Computed values

G0W0 from HSE06 (with r2SCAN's spin-orbit coupling added) predicts that LiIn3As2S2 (space group P-4m2) (start: HSE06) has a smallest direct quasiparticle gap from G0W0 on top of HSE06, including SOC of 1.43 eV and a minimum direct gap minus fundamental gap (G0W0 on HSE06, with spin-orbit coupling) of 0.00 eV.
G0W0 from HSE06 (with r2SCAN's spin-orbit coupling added) gives pyrite-type MgTe2 (space group Pa-3) (start: HSE06) a smallest direct quasiparticle gap from G0W0 on top of HSE06, including SOC of 2.22 eV and a minimum direct gap minus fundamental gap (G0W0 on HSE06, with spin-orbit coupling) of 0.00 eV.
G0W0 from HSE06 (with r2SCAN's spin-orbit coupling added) gives Cd3BeTe4 (space group P-43m, no. 215) (start: HSE06) a smallest direct quasiparticle gap from G0W0 on top of HSE06, including SOC of 2.27 eV and a minimum direct gap minus fundamental gap (G0W0 on HSE06, with spin-orbit coupling) of 0.00 eV.
G0W0 from HSE06 (with r2SCAN's spin-orbit coupling added) predicts that BaCaSi (space group Pnma) (start: HSE06) has a smallest direct quasiparticle gap from G0W0 on top of HSE06, including SOC of 0.84 eV and a minimum direct gap minus fundamental gap (G0W0 on HSE06, with spin-orbit coupling) of 0.00 eV.